Computed values

When an In atom (with a share of the trapped electrons; neighbours O at 2.12, 2.14 and 2.34 Å; nearest metal Zn at 2.82 Å; 1.46 Å from the defect) at an O vacancy (charge 0; the missing O was bonded to 2 In and 2 Zn; nearest metals In at 1.5 Å, Zn at 2.3 Å, In at 2.3 Å, Zn at 3.3 Å and Ga at 3.4 Å) in reduced-density amorphous InGaZnO₄ (ρ = 5.24 g cm⁻³) is calculated with DFT (r2SCAN) (remark: such values missed their lab check, which had only other elements; a learned potential made the glass), the ¹¹⁵In C_Q is 400 MHz and the asymmetry parameter of the nuclear quadrupole interaction is 0.64.